## Ru4CuGa5 (P4/mmm)
r²SCAN results
electronic density of states near the Fermi level (within about 0.2 eV): 0.575 states/eV per atom